Computed values

At the HSE level, Sr substituting for Mo in MoIr3 (P63/mmc) (1 in 6) shows a density of states within about 0.4 eV of the Fermi energy of 0.411 states/eV per atom.
At the HSE level, Si at the As position (site 2 of 4) in Ga8N3As4Sb (P3m1) (8.33% Si doping) shows a density of states within about 0.4 eV of the Fermi energy of 0.086 states/eV per atom.
According to AM05, Yb2Ni4SnPb (P4/mmm) (remark: doubtful) has a density of states within about 0.4 eV of the Fermi energy of 0.651 states/eV per atom.
At the HSE level, Ni substituting for Co (site 4 of 5) in Co5Pt7 (Cm) (1 in 15) shows a density of states within about 0.4 eV of the Fermi energy of 0.348 states/eV per atom, an electron spin polarization in an energy window around E_F of -14.28 %, a net magnetic moment of the simulation cell (spin only) of 38 Bohr magnetons and a largest on-site spin moment of 2.442 Bohr magnetons.
At the BLYP level, Ag at the Rh position (site 4 of 5) in Rh5Co7 (P3m1) (6.67% Ag doping) shows a density of states within about 0.4 eV of the Fermi energy of 1.242 states/eV per atom, an electron spin polarization in an energy window around E_F of -15.64 %, a net magnetic moment of the simulation cell (spin only) of 41.48 Bohr magnetons and a largest on-site spin moment of 1.823 Bohr magnetons.
At the r²SCAN level, Sn at the As position (6-fold site) in La2PtAs2 (P63/mmc) (on 1 of 12 sublattice sites) shows a density of states within about 0.4 eV of the Fermi energy of 0.290 states/eV per atom.
At the vdW-DF2 level, Al at the Sn position (site 1 of 3) in ordered Sn0.375Ge0.625 (Pmm2) (on 1 of 12 sublattice sites) shows a density of states within about 0.4 eV of the Fermi energy of 0.155 states/eV per atom.
At the r²SCAN level, a neutral Ag vacancy in TiMo5IrAg (Pmm2) (32-atom cell) shows a density of states within about 0.4 eV of the Fermi energy of 0.920 states/eV per atom.
At the WC level, Ga substituting for Ge (site 2 of 3) in Y2Pt3NiGe4 (C222) (1 in 12) shows a density of states within about 0.4 eV of the Fermi energy of 0.545 states/eV per atom.
At the HSE level, Li substituting for Al in V2AlC MAX phase (P63/mmc) (1 in 8) shows a density of states within about 0.4 eV of the Fermi energy of 0.423 states/eV per atom.
At the DFT-LDA level, a neutral Ta vacancy in TaWCr4 (F-43m) (24-atom cell) shows a density of states within about 0.4 eV of the Fermi energy of 0.989 states/eV per atom.
At the r2SCAN+SOC level, a neutral Pt-on-Ga antisite (5-fold site) in Y2PtCu4Ga3 (P-4m2) (30-atom cell) shows a density of states within about 0.4 eV of the Fermi energy of 0.488 states/eV per atom.